formula; case; method; remark; lowest segregation energy, referenced to an interstitial site in bulk Si (negative values favour segregation) [eV]
interstitial H at the Σ5 (210)[001] symmetric tilt grain boundary in diamond-cubic Si; charge +1e, solute coverage 1/0.99 nm⁻²; HSE06; "not checked against measurements; no finite-size charge correction"; -0.36